Computed values

K6Li2MnW6O24·12H2O in R-3m was studied in r2SCAN+U+rVV10, where its E_form equals -1.7 eV atom⁻¹. CrB-type YSi was studied in r2SCAN, where its E_form equals -0.9 eV atom⁻¹. In experiments on it, the formation enthalpy is -135 kJ/mol (298 K). cubic ordered V₃Sn₀.₅Si₀.₅ in Pm3̄ was studied in PBEsol, where its E_form equals -0.3 eV atom⁻¹. Within r2SCAN+rVV10, orthorhombic rubidium lithium lead oxide RbLiPbO₃ in Cmcm is found to have an E_form of -1.5 eV atom⁻¹. tetragonal TmCoIn₅ intermetallic in P4/mmm was studied in r2SCAN, where its E_form equals -0.3 eV atom⁻¹. Within r2SCAN, orthorhombic Na₂GeO₃ in Cmc2₁ is found to have an E_form of -1.9 eV atom⁻¹. Within r2SCAN, orthorhombic lithium cobalt manganese oxide LiCoMnO₄ in Imma is found to have an E_form of -1.9 eV atom⁻¹. Within r2SCAN+U, tetragonal magnesium nickel oxide MgNi₂O₄ in I4₁/amd is found to have an E_form of -1.6 eV atom⁻¹. triclinic PdAg₄Au₇ intermetallic in P1̄ was studied in r2SCAN, where its E_form equals -0.1 eV atom⁻¹. Mg2FeO2(BO3) in Pbam was studied in HSE06, where its E_form equals -2.5 eV atom⁻¹. monoclinic tin selenide Sn₅Se₇ in C2/m was studied in r2SCAN+rVV10, where its E_form equals -0.4 eV atom⁻¹. beta-SnS in Cmcm was studied in r2SCAN+rVV10, where its E_form equals -0.5 eV atom⁻¹. As measured, SnS (herzenbergite, Pnma) has a formation enthalpy of -24 kcal/mol. Within r2SCAN+rVV10, Pd4SnSi in Pmc21 is found to have an E_form of -0.6 eV atom⁻¹. Within r2SCAN, monoclinic MgSbF₅ in P2₁/c is found to have an E_form of -3.0 eV atom⁻¹. Within r2SCAN, rhombohedral aluminum selenide Al₃Se in R3̄m is found to have an E_form of -0.1 eV atom⁻¹. orthorhombic Ce₂Cu₂Hg intermetallic in Cmmm was studied in HSE06, where its E_form equals -0.4 eV atom⁻¹. orthorhombic CaHfO3 in Pnma was studied in r2SCAN, where its E_form equals -3.7 eV atom⁻¹. When it is measured, the formation enthalpy is -433 kcal/mol (298 K). Within r2SCAN, tetragonal Zr₂CoCuSn₂ intermetallic in I4̄2d is found to have an E_form of -0.5 eV atom⁻¹. NaCo4B4 in P42/n was studied in r2SCAN, where its E_form equals -0.2 eV atom⁻¹. Within rev-vdW-DF2, trigonal GeTe₃ in P3m1 is found to have an E_form of 0.0 eV atom⁻¹. Within r2SCAN, orthorhombic manganese gallium boride Mn₅Ga₂B₂ in Cmce is found to have an E_form of -0.2 eV atom⁻¹. Within r2SCANh, orthorhombic scandium indium sulfide ScInS₃ in Fddd is found to have an E_form of -1.5 eV atom⁻¹. orthorhombic cadmium beryllium sulfide CdBeS₂ in Pna2₁ was studied in r2SCAN+rVV10, where its E_form equals -1.0 eV atom⁻¹. Within r2SCAN, NiAs-type BiNi is found to have an E_form of 0.0 eV atom⁻¹. As measured, BiNi (P63/mmc) has a formation enthalpy of -7.8 kJ/mol, or -0.0404 eV/atom.